{"formula": "InGaZnO₄ in the amorphous state", "case": "In atom (bonded to 6 O; 3.90 Å from the defect) at interstitial H (charge +1; as a hydroxyl; nearest metals Ga at 2.3 Å, Zn at 2.5 Å, Zn at 2.5 Å, In at 2.6 Å and Zn at 2.7 Å)", "xc": "HSE06 on r2SCAN geometries", "remark": "such values missed their lab check, which had only other elements; a learned potential made the glass", "QCC C_Q for In-115 [MHz]": 225}
{"formula": "amorphous In-Ga-Zn-O (In:Ga:Zn = 2:1:2)", "case": "In atom (with a share of the trapped electrons; neighbours O at 2.19, 2.29, 2.36 and 2.45 Å; nearest metal Zn at 2.55 Å; 2.69 Å from the defect) at interstitial H (charge -1; as a hydroxyl; nearest metals Zn at 2.5 Å, In at 2.7 Å, Ga at 2.7 Å, Ga at 2.9 Å and Ga at 3.0 Å)", "xc": "HSE06 on r2SCAN geometries", "remark": "such values missed their lab check, which had only other elements; a learned potential made the glass; it may ionize in a larger cell; metals trap two of the electrons, and in HSE06 such forms are almost never as stable as charge +1; includes a lasting rearrangement of the glass", "QCC C_Q for In-115 [MHz]": -309, "asymmetry parameter η of the electric field gradient tensor": 0.36}
{"formula": "amorphous In-Ga-Zn-O (In:Ga:Zn = 3:1:1)", "case": "In atom (bonded to 5 O at 2.07 to 2.51 Å), melt-quench model no. 3, without defects", "xc": "r²SCAN", "remark": "such values missed their lab check, which had only other elements; a learned potential made the glass", "QCC C_Q for In-115 [MHz]": 219, "asymmetry parameter η of the electric field gradient tensor": 0.41}
{"formula": "amorphous In-Ga-Zn-O (In:Ga:Zn = 3:2:1)", "case": "In atom (bonded to 6 O; 2.69 Å from the defect) at interstitial H (charge +1; as a hydroxyl; nearest metals In at 2.5 Å, In at 2.7 Å, In at 2.7 Å, In at 2.9 Å and Ga at 2.9 Å)", "xc": "r²SCAN", "remark": "such values missed their lab check, which had only other elements; a learned potential made the glass", "QCC C_Q for In-115 [MHz]": -132, "asymmetry parameter η of the electric field gradient tensor": 0.79}
{"formula": "amorphous In-Ga-Zn-O (In:Ga:Zn = 5:1:3)", "case": "In atom (bonded to 5 O and 1 H; to 5 O without the defect; 2.30 Å from the defect) at an O vacancy holding two H (charge +2; as one H on metal and a hydroxyl; the missing O was bonded to 3 In and 1 Ga; nearest metals Ga at 1.8 Å, In at 2.3 Å, In at 2.3 Å, In at 2.3 Å and In at 3.5 Å)", "xc": "r²SCAN", "remark": "such values missed their lab check, which had only other elements; a learned potential made the glass", "QCC C_Q for In-115 [MHz]": -281, "asymmetry parameter η of the electric field gradient tensor": 0.25}
{"formula": "In₂O₃ in the amorphous state", "case": "In atom (bonded to 5 O at 2.08 to 2.29 Å), melt-quench model no. 1, without defects", "xc": "HSE06 on r2SCAN geometries", "remark": "such values missed their lab check, which had only other elements; a learned potential made the glass; the sign means little, as η is near 1", "QCC C_Q for In-115 [MHz]": 115}
{"formula": "amorphous In-Ga-Zn-O (In:Ga:Zn = 2:1:1)", "case": "In atom (with a share of the trapped electrons; neighbours O at 2.11, 2.13 and 2.31 Å; nearest metal In at 2.95 Å; 3.27 Å from the defect) at interstitial H (charge -1; as a hydroxyl; nearest metals In at 2.4 Å, In at 2.6 Å, Zn at 2.6 Å, In at 2.6 Å and In at 3.3 Å)", "xc": "r²SCAN", "remark": "such values missed their lab check, which had only other elements; a learned potential made the glass; it may ionize in a larger cell; metals trap two of the electrons, and in HSE06 such forms are almost never as stable as charge +1", "QCC C_Q for In-115 [MHz]": 296, "asymmetry parameter η of the electric field gradient tensor": 0.53}
{"formula": "amorphous In-Ga-Zn-O (In:Ga:Zn = 1:3:2)", "case": "In atom (bonded to 6 O; 2.68 Å from the defect) at an O vacancy holding two H (charge 0; as two H on metals; the missing O was bonded to 2 Ga and 1 Zn; nearest metals Ga at 1.7 Å, Zn at 2.0 Å, Ga at 2.0 Å, Ga at 3.1 Å and In at 3.4 Å)", "xc": "r²SCAN", "remark": "such values missed their lab check, which had only other elements; a learned potential made the glass", "QCC C_Q for In-115 [MHz]": 321, "asymmetry parameter η of the electric field gradient tensor": 0.63}
{"formula": "amorphous In-Ga-Zn-O (In:Ga:Zn = 10:1:1)", "case": "In atom (bonded to 5 O; 3.22 Å from the defect) at an O vacancy holding one H (charge -1; as H on metal; the missing O was bonded to 4 In; nearest metals In at 2.2 Å, In at 2.4 Å, In at 2.5 Å, In at 2.6 Å and In at 2.6 Å)", "xc": "LAK on r2SCAN geometries", "remark": "such values missed their lab check, which had only other elements; a learned potential made the glass; it may ionize in a larger cell; metals trap two of the electrons, and in HSE06 such forms are almost never as stable as charge +1", "QCC C_Q for In-115 [MHz]": 374}
{"formula": "amorphous In-Ga-Zn oxide (In:Ga:Zn = 3:1:2)", "case": "In atom (bonded to 5 O; 3.56 Å from the defect) at interstitial H (charge -1; as H on metal; nearest metals Zn at 1.6 Å, Zn at 1.7 Å, Ga at 3.1 Å, In at 3.3 Å and In at 3.3 Å)", "xc": "LAK on r2SCAN geometries", "remark": "such values missed their lab check, which had only other elements; a learned potential made the glass; usually not the lowest form at this charge", "QCC C_Q for In-115 [MHz]": -187}
{"formula": "amorphous In-Ga oxide (In:Ga = 3:1)", "case": "In atom (bonded to 6 O; 2.78 Å from the defect) at an O vacancy holding two H (charge +2; as one H on metal and a hydroxyl; the missing O was bonded to 2 In and 2 Ga; nearest metals Ga at 2.0 Å, In at 2.2 Å, Ga at 2.2 Å, In at 2.7 Å and Ga at 3.4 Å)", "xc": "HSE06 on r2SCAN geometries", "remark": "such values missed their lab check, which had only other elements; a learned potential made the glass", "QCC C_Q for In-115 [MHz]": 252}
{"formula": "non-crystalline In-Zn oxide of metal composition In:Zn = 1:1", "case": "In atom (bonded to 6 O at 2.07 to 2.39 Å), melt-quench model no. 4, without defects", "xc": "r²SCAN", "remark": "such values missed their lab check, which had only other elements; a learned potential made the glass", "QCC C_Q for In-115 [MHz]": -258, "asymmetry parameter η of the electric field gradient tensor": 0.74}
{"formula": "amorphous In-Ga-Zn-O (In:Ga:Zn = 4:1:1)", "case": "In atom (bonded to 6 O; 3.94 Å from the defect) at interstitial H (charge -1; as H on metal; nearest metals Zn at 1.6 Å, In at 1.8 Å, In at 3.0 Å, Ga at 3.2 Å and In at 3.2 Å)", "xc": "HSE06 on r2SCAN geometries", "remark": "such values missed their lab check, which had only other elements; a learned potential made the glass; usually not the lowest form at this charge", "QCC C_Q for In-115 [MHz]": 358}
{"formula": "amorphous In-Ga-Zn-O (In:Ga:Zn = 5:1:6)", "case": "In atom (bonded to 5 O; to 6 O without the defect; 3.45 Å from the defect) at an O vacancy holding one H (charge +1; as H on metal; the missing O was bonded to 1 In, 1 Ga and 1 Zn; nearest metals Zn at 1.8 Å, Ga at 2.0 Å, In at 2.7 Å, Zn at 3.3 Å and Zn at 3.4 Å)", "xc": "r²SCAN", "remark": "such values missed their lab check, which had only other elements; a learned potential made the glass", "QCC C_Q for In-115 [MHz]": -210, "asymmetry parameter η of the electric field gradient tensor": 0.86}
{"formula": "amorphous In-Ga-Zn-O (In:Ga:Zn = 2:2:1)", "case": "In atom (bonded to 6 O at 2.07 to 2.38 Å), melt-quench model no. 4, without defects", "xc": "r2SCAN with semicore states", "remark": "such values missed their lab check, which had only other elements; a learned potential made the glass", "QCC C_Q for In-115 [MHz]": 308}